1. Fe2Co (space group P-3m1, no. 164): hybrid DFT (HSE06) lowest zone-center optical phonon frequency (negative if imaginary) 176.1 1/cm
2. CaMgNb2B8 (space group Immm, no. 71): BEEF-vdW mean atomic volume 10.0 A^3/atom
3. Hf2Al (space group I4/mcm, no. 140): DFT (LDA) density of states N(E) averaged over approximately EF ± 0.4 eV 1.049 states/eV per atom
4. Ti4Cr (space group I4/m), -3% biaxial strain in the (001) plane: CHGNet 0.3.0 (machine-learned potential) E(ε) − E(0) 4.600 meV atom⁻¹, mean in-plane normal stress in the tension-positive convention -1.479 GPa
5. CaO2 (space group Pna21, no. 33), -2% biaxial strain in the (001) plane: DFT (r2SCAN) lowest zone-center optical phonon frequency (negative if imaginary) 136.9 1/cm, one-third of the trace of the high-frequency dielectric tensor 3.240, static refractive index n(0) averaged over directions 1.800 [experimental value: unstrained CaO2 (tetragonal, I4/mmm): refractive index = 1.895 (at 589 nm)]
6. LiCd2GaTe4 (space group I-42m, no. 121), at 3 GPa: hybrid DFT (HSE06) mean atomic volume 30.3 A^3/atom
7. Cu3PtNi2 (space group P3m1, no. 156): DFT-PBEsol mean atomic volume 11.9 A^3/atom
8. LiIrSe2 (space group P-3m1, no. 164): DFT (LDA) lowest zone-center optical phonon frequency (negative if imaginary) 189.0 1/cm
9. PdAuNiSn (space group P3m1): hybrid DFT (HSE06) density of states N(E) averaged over approximately EF ± 0.2 eV 0.348 states/eV per atom, average Fermi velocity 6.293 10⁵ m/s
10. CuAsS2 (space group Pnma, no. 62): PET-MAD-S 1.6 (machine-learned potential) lowest zone-center optical phonon frequency (negative if imaginary) 30.14 1/cm, directionally averaged lattice thermal conductivity κL at room temperature 2.830 W/mK, mean phonon thermal conductivity κph at room temperature, excluding phonon-isotope scattering 2.837 W/mK
11. Ga3AlNSb2As (space group Pm, no. 6): HISS theoretical energy band gap 0.00 eV
12. InGa3P2Sb2 (space group Amm2, no. 38), on the lattice of InGa3P2As2: DFT (r2SCAN) lowest zone-center optical phonon frequency (negative if imaginary) 32.14 1/cm